compound; space group; system; theory; remark; substitution energy E_sub [eV]
Co3Ni2Si10; C2/m; Fe_Co center (site 2 of 2), substituted fraction x = 1/6; DFT (r2SCAN); doubtful: it includes the strain energy of another functional's geometry; 0.89
ordered GeS0.25Se0.25Te0.5; Pm; As_Se center, substituted fraction x = 1/4; optB88-vdW; doubtful: it includes the strain energy of another functional's geometry; 0.94
cadmium(II) sulfide (CdS); I-4m2; Cl_S center, biaxial ε∥ = -0.5% on (001), doping level 1/16; MACE-MPA-0 (machine-learned potential); -; -0.22
B8 magnesium telluride; -; Se_Te center, substituted fraction x = 1/24; DFT (PBEsol); -; -0.62
HfSn2GeO8; Immm; In_Sn center, substituted fraction x = 1/4; DFT (PBE); -; 2.18
gallium(III) antimonide (GaSb); R3m; Zn_Ga center, biaxial ε∥ = -1.5% on (111), doping level 1/16; DFT-LDA; doubtful: it includes the strain energy of another functional's geometry; 0.28
ordered Ge2.5Si2.5C; Pm; Sb_Ge center (site 2 of 5), substituted fraction x = 1/20; PBEsol+D3(BJ); doubtful: it includes the strain energy of another functional's geometry; 1.31
caesium silver bismuth chloride double perovskite; -; Si_Bi center, substituted fraction x = 1/4; SevenNet-l3i5 (machine-learned potential); -; 0.51
D022 NbAl3; I4/mmm; Ta substituting for Nb, 1 in 9; MACE-MPA-0 (machine-learned potential); -; 0.36
ordered MgTe0.25Se0.75; R3m; Br_Se center (site 1 of 3), 1 in every 12, with -3% equibiaxial strain parallel to (0001) in the ordered crystal's frame; SevenNet-l3i5 (machine-learned potential); -; 0.23
SiCO4; C2221; B_Si center, substituted fraction x = 1/4; DFT (PBEsol); -; 3.40
ordered HgSe0.75Te0.25; P3m1; Bi_Hg center (site 1 of 4), substituted fraction x = 1/16; DFT (r2SCAN); -; 0.78
ScInN2; P4/mmm; O substituting for N (next to 2 In and 4 Sc), 1 in 16; DFT (PBE); -; -2.60
Sc2Ge2S5; P-3m1; Cl_S center (next to 3 Ge and 3 Sc), substituted fraction x = 1/20; DFT-LDA; doubtful: it includes the strain energy of another functional's geometry; 0.66
titanium(II) sulfide (TiS); P-6m2; Hf_Ti center, substituted fraction x = 1/18; PET-OMat-S (machine-learned potential); -; 0.09
ordered Ge0.8Si0.2; Cm; Ga_Ge center (site 1 of 8), substituted fraction x = 1/24; MACE-MPA-0 (machine-learned potential); -; 0.17